Calculated properties

Q: What does PBE+U give for tetragonal Rb3Ni2ZnF9 (P4/mmm)?
A: The max. atomic spin moment m_s is 1.850 μ_B.

Q: What does r2SCAN give for InGaAlSb3 (Imm2) (+1% biaxial strain in the (100) plane)?
A: The theoretical lowest direct bandgap is 0.508 eV.

Q: What does PBE0@PBE give for a sheet of CaBr2 (on the lattice of PbBr2)?
A: The electron affinity χ is 1.8 eV.

Q: What does PBEsol give for rhombohedral Bi2FeAlO6 (R3) (+2.25% uniaxial strain along [0001]) (remark: not the ground state)?
A: The net spin moment is 0.5 μ_B/atom.

Q: What does SevenNet-0 (machine-learned potential) give for orthorhombic TaNbO5 (Pmc21) (-4.5% uniaxial strain along [100], other dimensions held)?
A: The E(ε) − E(0) is 26.28 meV atom⁻¹ and the axial stress under uniaxial loading (tensile positive) is -14.06 GPa.

Q: What does PBE give for monoclinic Zr2PtNiSi4 (Pm)?
A: The N(E) within ~0.2 eV of E_F is 0.346 states/eV per atom.

Q: What does LDA+SOC give for 1T-PtTe2 (+3% uniaxial strain along [0001], other dimensions held)?
A: The N(E) within ~0.2 eV of E_F is 0.467 states/eV per atom and the Fermi velocity averaged over the Fermi surface is 5.114 10⁵ m/s.

Task: estimate the PBEsol result for Pt4GeSi3 (Pm) (+0.5% biaxial strain in the (010) plane).
Answer: maximum first-shell bond length around germanium 2.909 Å and ε_⊥ (normal to the (010) plane) -0.605 %

Q: What does PBE+D3(BJ) give for TiMoSe4 (P-6m2) (+2% uniaxial strain along [0001])?
A: The theoretical energy gap is 0.0 eV.

Task: estimate the rVV10 result for hexagonal NbAs (P63mc).
Answer: Fermi velocity averaged over the Fermi surface 1.793 10⁵ m/s

Task: estimate the PBEsol result for CsCl-type GdCd (Pm-3m) (on the lattice of GdMg).
Answer: net spin moment 3.8 μ_B/atom

Q: What does GFN1-xTB (tight binding) give for trigonal W4S3Se5 (P3m1) (-1% biaxial strain in the (0001) plane) (remark: doubtful: it relaxed to a cell whose proportions differ from the given one's by over 8%)?
A: The CBM effective mass is 0.67 mₑ.

Q: What does r2SCAN give for orthorhombic InNa3O2 (Pmmm)?
A: The volume is 17 Å^3/atom.

Q: What does PBEsol give for PtCuGa2 (P4/mmm)?
A: The ρ_calc is 11.65 g cm⁻³, the average nearest-neighbor distance ⟨d_NN⟩ is 2.649 Å, the cell parameter a is 3.227 Å and the average of the 8 shortest interatomic distances from the Cu site is 2.640 Å.

Q: What does revPBE give for hexagonal TiReS4 (P-6m2) (at 2 GPa)?
A: The N(E) within ~0.2 eV of E_F is 0.724 states/eV per atom.

Q: What does PBE give for cubic RuGa (Pm-3m) (on the lattice of CoGa)?
A: The N(E) within ~0.2 eV of E_F is 0.761 states/eV per atom, the Fermi velocity averaged over the Fermi surface is 5.360 10⁵ m/s, the free-carrier plasma energy averaged over all directions is 8.172 eV and the direction-averaged ρλ is 5.424 10⁻¹⁶ Ω m².

Q: What does PBEsol give for Li4GeO4 (Cmcm)?
A: The hole effective mass (harmonic mean over directions) is 1.911 mₑ.

Task: estimate the PBEsol result for trigonal VW2CN2 (P3m1).
Answer: c-axis resistivity scaling figure of merit (ρ_0λ) 12.77 10⁻¹⁶ Ω m²

Q: What does r2SCAN give for K2TaSbO6 (P4/mmm) (+2% uniaxial strain along [110])?
A: The CBM effective mass is 0.25 mₑ.

Q: What does PBEsol give for orthorhombic VFeNi6 (Cmmm)?
A: The E_form is -0.2 eV atom⁻¹.

Task: estimate the PBE result for cubic ScHfCo4 (F-43m).
Answer: N(E) within ~0.2 eV of E_F 1.089 states/eV per atom

Task: estimate the HSE06@PBE result for orthorhombic HfWO5 (Pmn21).
Answer: theoretical energy gap 2.6 eV

Q: What does PBE+U give for monoclinic BaMnNiF7 (C2)?
A: The max. atomic spin moment m_s is 3.820 μ_B.

Q: What does MACE-MPA-0 (machine-learned potential) give for orthorhombic TaNbRu5Co (Immm) (remark: without LO-TO splitting)?
A: The maximum zone-center phonon frequency (no LO-TO splitting) is 214 cm⁻¹.

Task: estimate the rigid-ion Morse (force field) result for orthorhombic Sn3GeO8 (Immm) (+0.75% shear strain between [010] and [100]).
Answer: E(ε) − E(0) 0.314 meV atom⁻¹ and shear stress σ_s 1.184 GPa

Task: estimate the LDA result for rhombohedral Li3Fe3PdO8 (R-3m) (-0.8% biaxial strain in the (0001) plane).
Answer: net spin moment 0.9 μ_B/atom

Q: What does MACE-MPA-0 (machine-learned potential) give for FeCoNi (P2/m) (+0.8% uniaxial strain along [001])?
A: The E(ε) − E(0) is 0.642 meV atom⁻¹ and the axial stress under uniaxial loading (tensile positive) is 2.258 GPa.

Q: What does PBE+D3 give for tetragonal CdHgSe2 (P-4m2)?
A: The volume is 29 Å^3/atom.

Task: estimate the r2SCAN result for monoclinic In2ScAlN4 (Cm).
Answer: theoretical energy gap 1.7 eV

Task: estimate the PBEsol result for hexagonal Cu3Sn (P63/mmc) (-3% biaxial strain in the (0001) plane).
Answer: N(E) within ~0.2 eV of E_F 0.261 states/eV per atom

Q: What does PET-OMat-S (machine-learned potential) give for rhombohedral In5N2Sb3 (R3m)?
A: The elastic stiffness coefficient c44 is 13.78 GPa.

Task: estimate the PBEsol result for orthorhombic Cd2ZnSTe2 (Imm2) (+2% biaxial strain in the (001) plane).
Answer: theoretical energy gap 0.7 eV